hexagonal MnMoRu6 [P-6m2, no. 187]
functional: r²SCAN
density: 11.44 g/cm³
energy above competing phases: 44 meV/atom
cohesive energy: 5.85 eV/atom
states at Fermi level: 0.62 per eV per atom

hexagonal B4Be4Nb3V [P-6m2, no. 187]
functional: r²SCAN
volume: 9.7 Å³/atom

monoclinic B12C2Si (20-1) surface [Cm, no. 8]
functional: r²SCAN
surface energy: 2.54 J/m2

rhombohedral MoO3Sc [R-3, no. 148]
functional: r2SCAN+U
energy of formation: -2.91 eV/atom

cubic IrScTe (110) surface [F-43m, no. 216]
functional: r²SCAN
work function: 3.65 eV

triclinic BaIrO4 [P1, no. 1]
functional: r²SCAN
volume: 14.5 Å³/atom

Ta3Fe3BiSb2 [P3m1]
functional: r²SCAN
shear modulus: 89 GPa
Young's modulus: 230 GPa

triclinic HfO5W [P-1, no. 2]
functional: r²SCAN
volume: 12.2 Å³/atom

CrV2O3F3 [Pmn21]
functional: r2SCAN+U
density: 4.41 g/cm³
energy above competing phases: 11 meV/atom

tetragonal LaN2Sc [P4/nmm, no. 129]
functional: r²SCAN
calculated band gap: 0.27 eV

chalcopyrite AlAs2In
functional: r²SCAN
density: 4.76 g/cm³
energy above competing phases: 2 meV/atom
cohesive energy: 3.44 eV/atom

orthorhombic NiO3Pd2 [Pnma, no. 62]
functional: r²SCAN
volume: 11.7 Å³/atom

trigonal CrCu2Nb2S6 [P-3m1, no. 164]
functional: r2SCAN+rVV10
remark: the magnetic order is undecided
net moment: 0.28 μB/atom

orthorhombic AgBa2C [Pbam, no. 55]
functional: r²SCAN
volume: 36.1 Å³/atom

monoclinic As3Co2Cu3Ni [C2/m, no. 12]
functional: r2SCAN+rVV10
energy of formation: -0.14 eV/atom

trigonal Fe2GeSn [P-3m1, no. 164]
functional: r²SCAN
remark: the magnetic order is undecided
net moment: 0.00 μB/atom

Mn2SiO5 [I41/a]
functional: r²SCAN
density: 4.10 g/cm³
energy above competing phases: 78 meV/atom
cohesive energy: 5.52 eV/atom

NbCo3P2 [P21/m]
functional: r2SCAN+rVV10
density: 7.94 g/cm³
energy above competing phases: 56 meV/atom
cohesive energy: 5.45 eV/atom
states at Fermi level: 0.42 per eV per atom

Cs2AgSbCl6 double perovskite [Fm-3m]
functional: HSEsol
calculated band gap: 2.05 eV

monoclinic Ni2O5Sn [C2/c, no. 15]
functional: r2SCAN+U+rVV10
largest atomic moment: 1.16 μB
magnetisation: 0.28 T
size of the spin polarisation at Fermi level: 100 %
lead of parallel spins over the best other order: 20 meV per magnetic atom

Lu5Cu3O12 [Pc]
functional: r2SCAN+U
net moment: 0.00 μB/atom

tetragonal Na4O4Ru [I4/m, no. 87]
functional: r²SCAN
volume: 13.2 Å³/atom

Ba2Ag2WTe5 [P1]
functional: r²SCAN
density: 6.87 g/cm³
energy above competing phases: 40 meV/atom
cohesive energy: 3.80 eV/atom
states at Fermi level: 0.08 per eV per atom

Fe6TeO12 [R-3]
functional: r²SCAN
shear modulus: 82 GPa
Young's modulus: 217 GPa